Simulation summary

We ran r2SCAN meta-GGA on the (001) surface plane of Sr$_{3}$Pd$_{2}$As$_{3}$ (Cmcm, #63) (t$_{film}$ = 7.9 Å) and found that its work function is 4.1 eV.
When the (001) surface plane of Pt$_{2}$Au$_{3}$Ag$_{2}$ (C2/m, #12) (t$_{film}$ = 17.0 Å) is calculated with HSE06 hybrid DFT, the work function is 4.7 eV.
We ran r²SCAN+SOC on the (10$\bar{1}$0) surface plane of In$_{3}$Sb$_{2}$ (P$\bar{3}$m1, #164) (t$_{film}$ = 4.2 Å) and found that its work function is 4.2 eV.
We ran r²SCAN+rVV10+SOC on the (100) surface plane of Pt$_{4}$Cu$_{5}$Ge (P$\bar{1}$, #2) (t$_{film}$ = 8.5 Å) and found that its work function is 5.0 eV.